DFT results

We ran DFT (r2SCAN) on the (110) surface of BeZnSe2 in Pmn21 (10.2 Å film) and found that its specific surface energy is 0.93 J/m2.
When the CaIrCoSi2 (100) surface in #119 (7.9 Å slab) is calculated with DFT (LDA) (remark: doubtful: it includes the strain energy of another functional's geometry), the specific surface energy is 2.08 J/m2.